HfSiO4 (I41/amd), F(O)-Ti(Hf), charge 0, spin 1/2, about Cs symmetry, nucleus: Ti with 7 O at 2.01 to 2.33 Å, part of the defect and with the most spin by HSE06 (remark: transition-metal guests' couplings missed their lab check; much of the isotropic part may be the PAW potential's error; the orbital term is left out, and may be large) -> ⁴⁷Ti hyperfine matrix eigenvalue with the smallest absolute value 15.7 MHz, intermediate-magnitude principal value of the ⁴⁷Ti hyperfine tensor 43.2 MHz, ⁴⁷Ti principal hyperfine coupling constant (largest in magnitude) 79.9 MHz, core-polarization (CP) term of the ⁴⁷Ti contact hyperfine interaction 63.7 MHz
anatase TiO2 (I41/amd), Co on Ti's site, charge -1, spin 2, about Cs symmetry, nucleus: Ti with 6 O at 1.92 to 1.99 Å, 3.7 Å from the atom with the most spin by HSE06 (remark: hardly checked against measurements for such a metal) -> ⁴⁷Ti hyperfine matrix eigenvalue with the smallest absolute value -0.73 MHz, intermediate-magnitude principal value of the ⁴⁷Ti hyperfine tensor -0.86 MHz, ⁴⁷Ti principal hyperfine coupling constant (largest in magnitude) -1.72 MHz, core-polarization (CP) term of the ⁴⁷Ti contact hyperfine interaction 0.27 MHz